Simulation summary

## WTaO4 (space group I-4m2), at 12 GPa, started as F222
r²SCAN results
remark: doubtful: it includes the strain energy of another functional's geometry
H − H(I-4m2): 0.020 meV per atom